Calculated properties

[PBEsol] Pb2AlNbO6 (Fm-3m): lowest optical-branch frequency at the BZ center (negative for an imaginary mode) = 15.83 cm-1, mean high-frequency relative permittivity = 6.857, mean long-wavelength refractive index = 2.619, Δn (ne − no) = 0.000
[r²SCAN] HgCdZn2Se4 (Pmm2): lowest optical-branch frequency at the BZ center (negative for an imaginary mode) = 20.38 cm-1, κl,avg (300 K) = 1.464 W/m-K, κl,avg (300 K, no isotope scattering) = 1.489 W/m-K
[LDA] Fe3Rh (Pm-3m) (remark: not the ground state; doubtful): lowest optical-branch frequency at the BZ center (negative for an imaginary mode) = 105.3 cm-1
[PET-OMAD-S (machine-learned potential)] Ta3AlC2 MAX phase, [0001] axis strained uniaxially by +1.5%: lowest optical-branch frequency at the BZ center (negative for an imaginary mode) = 45.67 cm-1
[PBEsol] AlBN2 (R3m), at p = 4.5 GPa: lowest optical-branch frequency at the BZ center (negative for an imaginary mode) = 300.2 cm-1, κl,avg (300 K) = 43.59 W/m-K, κL (⊥ c, 300 K) = 40.49 W/m-K, κl,avg (300 K, no isotope scattering) = 44.25 W/m-K
[PET-OMat-S (machine-learned potential)] Pd3Au (I4/mmm), (100) biaxial strain, ε = -2.25%: lowest optical-branch frequency at the BZ center (negative for an imaginary mode) = 118.2 cm-1
[PBEsol] Cr3PtN (Pm-3m) (remark: not the ground state; doubtful): lowest optical-branch frequency at the BZ center (negative for an imaginary mode) = -105.7 cm-1
[MACE-MPA-0+D3(BJ) (machine-learned potential)] HfPt3S8 (P-3m1), (0001) plane strained biaxially by +3%, remaining dimensions unchanged: lowest optical-branch frequency at the BZ center (negative for an imaginary mode) = 13.39 cm-1
[HSE06] IrSi2 (Pnnm): lowest optical-branch frequency at the BZ center (negative for an imaginary mode) = 65.85 cm-1
[r²SCAN] Pd3Sn (Pmmn), constrained to the Cu3Sn lattice: lowest optical-branch frequency at the BZ center (negative for an imaginary mode) = 94.99 cm-1
[r²SCAN] Hf2Nb2CN2 (Imm2): lowest optical-branch frequency at the BZ center (negative for an imaginary mode) = 123.7 cm-1
[r2SCAN+D3(BJ)] As4S5 (P21): lowest optical-branch frequency at the BZ center (negative for an imaginary mode) = 24.79 cm-1
[PET-OMAD-S (machine-learned potential)] ZnAlAsS (R3m): lowest optical-branch frequency at the BZ center (negative for an imaginary mode) = 66.48 cm-1, κl,avg (300 K) = 17.08 W/m-K, κL (⊥ c, 300 K) = 16.96 W/m-K, c-axis phonon thermal conductivity κph at T = 300 K = 17.34 W/m-K, κl,avg (300 K, no isotope scattering) = 17.62 W/m-K
[r²SCAN] W3VCN (Imm2), (010) biaxial strain, ε = +1.5%: lowest optical-branch frequency at the BZ center (negative for an imaginary mode) = 93.93 cm-1
[PET-OMAD-S (machine-learned potential)] ordered Sc0.5Al0.5N (P4/nmm), at p = 1.5 GPa: lowest optical-branch frequency at the BZ center (negative for an imaginary mode) = 177.1 cm-1
[PET-OMAD-S (machine-learned potential)] Ga3AlSbAs3 (Pmm2): lowest optical-branch frequency at the BZ center (negative for an imaginary mode) = 62.51 cm-1, κl,avg (300 K) = 20.39 W/m-K, κl,avg (300 K, no isotope scattering) = 20.68 W/m-K
[MACE-MPA-0 (machine-learned potential)] rhombohedral BiFeO3: lowest optical-branch frequency at the BZ center (negative for an imaginary mode) = 82.18 cm-1
[r2SCAN+D4] ZnLuNO (Pmma): lowest optical-branch frequency at the BZ center (negative for an imaginary mode) = -81.90 cm-1, mean high-frequency relative permittivity = 5.331, mean long-wavelength refractive index = 2.309
[PET-OMat-S (machine-learned potential)] Zr2Zn2Sn (Cmmm): lowest optical-branch frequency at the BZ center (negative for an imaginary mode) = 78.32 cm-1
[MACE-MPA-0 (machine-learned potential)] Nb2NiSi2 (Immm): lowest optical-branch frequency at the BZ center (negative for an imaginary mode) = 110.5 cm-1
[PBEsol] MgCdVO4 (Cm): lowest optical-branch frequency at the BZ center (negative for an imaginary mode) = 75.30 cm-1
[r²SCAN] ordered Si0.5Ge0.125Sn0.375 (P2): lowest optical-branch frequency at the BZ center (negative for an imaginary mode) = 59.85 cm-1
[PBEsol] TlHfS2Cl (P21/m), ε = +3% along [010], all other strain components zero: lowest optical-branch frequency at the BZ center (negative for an imaginary mode) = 25.59 cm-1
[SevenNet-0 (machine-learned potential)] Co2Ni3Ag (P4/mmm): lowest optical-branch frequency at the BZ center (negative for an imaginary mode) = 66.69 cm-1